DFT results

Fe3Mn2Ni (P4/mmm, no. 123) / GGA-PBEsol / formation energy per atom: 0.1 eV atom⁻¹
ZnSiN2 (P-6m2, no. 187) / PET-MAD-S 1.6 (machine-learned potential) / lowest zone-center optical phonon frequency (negative if imaginary): -187.2 1/cm
Ba3ZrTi2O9 (P4/mmm), -1% biaxial strain in the (001) plane / rigid-ion Morse (force field) / volume per atom: 13 A^3/atom
Cs2CrCl4 (I4/mmm), +1% biaxial strain in the (001) plane / SevenNet-l3i5 (machine-learned potential) / volume per atom: 33 A^3/atom
Mo2RhNiAl4 (R-3m, no. 166) / LDA / lowest zone-center optical phonon frequency (negative if imaginary): 84.88 1/cm
CoAgCu2 (P2, no. 3) / MACE-MPA-0 (machine-learned potential) / G_Hill: 46.56 GPa / aggregate Young's modulus Y (VRH): 124.8 GPa / polycrystalline Poisson's ratio ν (Hill average): 0.340 / polycrystalline P-wave velocity: 4.593 km/s / polycrystalline shear wave velocity: 2.262 km/s / Debye temperature (elastic): 318.3 K
Ta2TiVC4 (C2/m, no. 12), +1.2% uniaxial strain along [010] / GGA-PBEsol / maximum first-shell bond length around tantalum: 2.206 Å / average transverse strain: -0.275 %
MnS (P63/mmc, no. 194), at 2 GPa / GGA-PBEsol / lattice parameter a: 3.156 Å / lattice constant c: 5.672 Å / density ρ: 5.905 g/cc / mean distance to the closest neighbouring atom: 2.309 Å / average Mn-site bond length (8 nearest neighbors): 2.441 Å; vs measured: MnS (cubic, Fm-3m) at ambient pressure: density = 3.99 g/cm³ (theoretical density)
HgZn3Te4 (P3m1) / GGA-PBEsol / electron effective mass: 0.05 m₀
rock-salt CdS (Fm-3m) / PBE+D3(BJ) / relative energy vs. the wurtzite polymorph: 49.27 meV/atom
Ga3TeSeS, 2D sheet / r²SCAN / mean distance to the closest neighbouring atom: 2.431 Å / separation of the outermost nuclei along the surface normal: 5.204 Å / lattice parameter a: 3.827 Å / cell parameter along the b axis: 19.74 Å / average Ga-site bond length (4 nearest neighbors): 2.479 Å
WTi4C5 (R-3m, no. 166) / GGA-PBE / theoretical energy band gap: 0.0 eV
Sr5Mn5O14 (P-3m1, no. 164) / PBE+U / formation energy per atom: -2.5 eV atom⁻¹
LiCu2 (P-3m1, no. 164) / PET-OMAD-S (machine-learned potential) / bulk modulus B0: 86 GPa
CuAlGeSe4 (I-4), +2% biaxial strain in the (100) plane, other dimensions held / GGA-PBEsol / hole conductivity effective mass (directional harmonic mean): 0.282 m₀ / strain energy Es: 5.157 meV/atom / average in-plane stress (tensile positive): 1.802 GPa
GaAlP2 (R3m, no. 160), -4.5% biaxial strain in the (0001) plane / GGA-PBEsol / strain energy Es: 49.51 meV/atom / average in-plane stress (tensile positive): -9.020 GPa
A-type Y2O3 (P-3m1), +0.5% biaxial strain in the (0001) plane / GGA-PBEsol / electron effective mass: 0.78 m₀
AlCu (R-3m, no. 166) / GGA-PBEsol (remark: doubtful: it includes the strain energy of another functional's geometry) / total-energy difference E − E_C2/m: 113.6 meV/atom
cubic perovskite CaSnO3 (Pm-3m, no. 221) / GGA-PBE / theoretical energy band gap: 1.8 eV; vs measured: CaSnO3 (perovskite, Pnma): optical gap = 4.44 eV
Sr2MnTeO6 (C2/m, no. 12) / GGA-PBEsol (remark: doubtful) / average Mn-site bond length (6 nearest neighbors): 2.111 Å
Sr3CaSe4 (Cmmm, no. 65) / GGA-PBE / hole conductivity effective mass (directional harmonic mean): 0.427 m₀ / G_Hill: 28.02 GPa / aggregate Young's modulus Y (VRH): 69.04 GPa
hexagonal La2O3, +2.25% biaxial strain in the (0001) plane / GGA-PBEsol / lowest zone-center optical phonon frequency (negative if imaginary): 103.8 1/cm / average high-frequency dielectric constant: 4.909 / n∞ (orientational average): 2.216 / refractive index difference ne − no: 0.007; vs measured: unstrained La2O3 (P-3m1): electronic permittivity = 4 (refractive index squared), refractive index = 2
LiAgCl2 (R3m, no. 160) / GGA-PBEsol (remark: without LO-TO splitting) / ω_max(Γ): 338 1/cm
EuMnS2 (Pnma, no. 62) / PBE+U / maximum spin magnetic moment on a single atom: 6.710 μB